DFT results

1. Hg₃SSe₂ [Cmc2₁, No. 36]: HSE06 hybrid DFT computed least direct gap 0.07 eV, computed band gap with spin-orbit coupling 0.00 eV